[DFT (LDA)] UPdSb2 (space group P4/nmm), +2% biaxial strain in the (001) plane: total magnetic moment per atom = 0.00 Bohr magnetons per atom
[MVS] Mn5Pt4Au (space group P4/mmm), magnetic ordering: ferromagnetic: total magnetic moment per atom = 2.30 Bohr magnetons per atom